AgCd2GaPo4 (space group Pmn21)
functional: r²SCAN
formation energy: -0.2 eV per atom

thorium lead antimonide (ThPbSb) (space group P4/nmm, No. 129)
functional: r2SCAN+rVV10
formation energy: -0.7 eV per atom

Zn2SiO4 phase III
functional: r²SCAN
formation energy: -2.2 eV per atom
measured: Zn2SiO4 (R-3): formation enthalpy = -1636.7 kJ/mol, or -2.4233 eV/atom (298 K)

copper beryllium cobalt oxide (CuBe2CoO4) (space group R3m, No. 160)
functional: r2SCAN+U
formation energy: -2.0 eV per atom

intermetallic Os2TiAl (space group P4/mmm, No. 123)
functional: r²SCAN
formation energy: -0.7 eV per atom

Al2Ti5Si2N10 (space group P-3m1, No. 164)
functional: r²SCAN
formation energy: -1.6 eV per atom

platinum silicide (PtSi2) (space group Fm-3m, No. 225)
functional: r²SCAN
formation energy: -0.4 eV per atom

Al2Si2O7 (space group P-1, No. 2)
functional: r²SCAN
formation energy: -3.1 eV per atom
measured: Al2Si2O7 (metakaolinite): formation enthalpy = -3341 kJ/mol, or -3.1481 eV/atom (298 K)

Sc3BN (space group R-3m, No. 166)
functional: GGA-PBEsol
formation energy: -1.1 eV per atom

double perovskite Bi2NiMnO6 (space group P2_1/c, No. 14)
functional: r2SCAN+U
formation energy: -1.5 eV per atom

silver zinc tin sulfide (Ag2ZnSnS4) (space group C222_1, No. 20)
functional: r²SCAN
formation energy: -0.5 eV per atom

GaGe4As (space group P3m1, No. 156)
functional: r2SCAN+rVV10
formation energy: -0.1 eV per atom

barium germanide (Ba2Ge) (space group Fm-3m, No. 225)
functional: r²SCAN
formation energy: -0.6 eV per atom

WB6O12 (space group R-3, No. 148)
functional: r²SCAN
formation energy: -2.4 eV per atom

nickel manganese sulfide (Ni2MnS3) (space group P6_3/mmc, No. 194)
functional: r²SCAN
formation energy: -0.7 eV per atom

intermetallic FeNi2 (space group P4/mmm, No. 123)
functional: r²SCAN
formation energy: -0.1 eV per atom

intermetallic MnCo2Al3 (space group P-3m1, No. 164)
functional: r²SCAN
formation energy: -0.4 eV per atom

intermetallic TlBi3 (space group Im-3m, No. 229)
functional: r2SCAN+rVV10
formation energy: 0.1 eV per atom

Lu4CON2 (space group R-3m, No. 166)
functional: r²SCAN
formation energy: -2.0 eV per atom

thallium copper oxide (TlCuO) (space group C2/m, No. 12)
functional: r2SCAN+U
formation energy: -0.6 eV per atom

Pa2GeSi5 (space group P4/mmm)
functional: r²SCAN
formation energy: -0.3 eV per atom

tantalum tungsten silicide (TaW2Si6) (space group C222, No. 21)
functional: r²SCAN
formation energy: -0.3 eV per atom

Li3Lu3Mo2O12 (space group Ia-3d)
functional: r2SCAN+U
formation energy: -2.8 eV per atom

calcium lanthanum oxide (Ca4LaO5) (space group I4/m, No. 87)
functional: r²SCAN
formation energy: -3.1 eV per atom

NbNF2 (space group I4cm)
functional: r²SCAN
formation energy: -2.2 eV per atom

CuHgZnAlSe4 (space group I-4, No. 82)
functional: HSE
formation energy: -0.7 eV per atom

K2BiVO6 (space group P212121)
functional: r²SCAN
formation energy: -1.9 eV per atom

ThHf3Zr4TeS23 (space group Pm, No. 6)
functional: r2SCAN+rVV10
formation energy: -1.4 eV per atom

palladium arsenide (PdAs3) (space group Im-3, No. 204)
functional: r²SCAN
formation energy: -0.2 eV per atom

rubidium copper oxide (RbCuO2) (space group Pmmm, No. 47)
functional: r2SCAN+U
formation energy: -1.0 eV per atom

BeAl31As32 (space group P-43m)
functional: r²SCAN
formation energy: -0.6 eV per atom

lithium molybdenum fluoride (LiMoF4) (space group P2_1/c, No. 14)
functional: r2SCAN+U+rVV10
formation energy: -2.9 eV per atom